Task: estimate the vdW-DF2 result for TaCl5 adsorbed on bare Mo(110) (coverage 0.89 per nm², intact) (remark: at best metastable, as a reacted form is lower in r2SCAN+rVV10).
Answer: shortest bond length between an Ta atom of the adsorbate and an Mo atom of the surface 2.79 Å